Simulation summary

We ran HSE06 on r2SCAN+rVV10 geometries on tetragonal Hf₀.₅Zr₀.₅O₂ (P42/nmc) whose cation sites are 6.25% Y and 3.12% Ti and whose O sites are 1.56% vacant for charge compensation (fully relaxed Zr₁₅Hf₁₄Y₂TiO₆₃ supercell, one special quasi-random structure) (remark: not checked against measurements) and found that its calculated band gap (counting any defect levels) is 5.3 eV.
When one Zr atom on free-standing monolayer 1T-PtSe2 with one Se vacancy in the upper face (where it lands from below) is calculated with r2SCAN+rVV10 (remark: this method missed its lab check), the height above the sheet's mid-plane is -2.27 Å.
When an unsupported (110) film with a thickness of 0.67 nm, made of Mo (Im3̄m, No. 229) (3 atomic planes, ordered array of 7.1 N adatoms per nm² on the upper surface, at 300 K, current flow in the [001] direction) is calculated with DFT (r2SCAN) (remark: not checked against measurements), the ballistic conductance per width is 7.83 G₀/nm, the ballistic conductance per cross-sectional area is 0.907 ×10¹⁵ S/m², the ratio to the bulk's ballistic conductance per area is 0.736, the ratio to the bulk's conductivity (at the same constant relaxation time) is 0.528 and the ratio to the clean film's ballistic conductance (along the same crystal direction) is 0.611.
When bulk InP (F-43m) in which 1.56% of the indium sites are occupied by cadmium (impurity density 3.1×10²⁰ cm⁻³) (neutral dopant repeated periodically, cell clamped at the dopant-free r2SCAN+rVV10 lattice, SO coupling ignored) is calculated with DFT (r2SCAN) (remark: not checked against measurements), the shift of the valence band edge on doping (aligned at the host's cores) is 0.053 eV, the spectral weight kept by the valence band edge is 95 %, the share of the valence band edge on Cd is 1.7 %, the shift of the conduction band edge on doping (aligned at the host's cores) is 0.030 eV, the spectral weight kept by the conduction band edge is 99 % and the share of the conduction band edge on Cd is 0.3 %.
We ran PBEsol ΔSCF on r2SCAN+rVV10 geometries on an N atom (in C6H19AlN3; bonded to H, 2 C and Al; donating an H bond to O) of reacted Al(NMe2)3 (turned into C6H19AlN3 (with H from the slab, on Al and O)) on amorphous Al₂O₃ surface at a coverage of 7.2 OH per nm² (adsorption density 0.90 nm⁻²) (remark: its lab check passed, but had no case like this; one small patch, and a learned potential made the glass; the surface is metastable, as it has a lower form; other products may be lower) and found that its core-level N 1s binding energy (from the vacuum level of the adsorbate-free surface, calibrated to one measured line) is 405.95 eV.
We ran optB88-vdW//rev-vdW-DF2 on CHC(ads) → C2(ads) + H(ads) on CoAl(110) with mixed Al/Co termination (remark: the same calculation in rev-vdW-DF2 missed its lab check) and found that its activation barrier from the adsorbed reactant is 1.33 eV.
When an O vacancy holding one H (charge 0; with one electron trapped on metals) in a-InGaZnO₄ model prepared by cooling at 270 K/ps is calculated with DFT (r2SCAN) (remark: not checked against measurements; a learned potential made the glass; such forms are almost never the stable ones; some sites may ionize in a larger cell; some sites aren't minima in HSE06), the standard deviation of the whole ESR pattern from In, Ga and H hyperfine splittings (mean over 11 sites) is 432.3 mT, the standard deviation of the whole ESR pattern from In, Ga and H hyperfine splittings (lowest of 11 sites) is 103.5 mT, the standard deviation of the whole ESR pattern from In, Ga and H hyperfine splittings (highest of 11 sites) is 729.2 mT and the scatter (1σ) of the standard deviation of the whole ESR pattern from In, Ga and H hyperfine splittings (over 11 sites) is 207.5 mT.
When wurtzite-structure GaN with 41.7% of its cation sites occupied by Gd (fully relaxed, one Ga₂₈Gd₂₀N₄₈ SQS, uniform switching through the layered hexagonal (P6_3/mmc) structure) is calculated with r2SCAN+rVV10 (remark: 4f levels left out), the volume per cation site (at the transition state) is 28.22 Å³, the c/a ratio (at the transition state) is 1.338 and the calculated band gap (at the transition state) is 1.4 eV.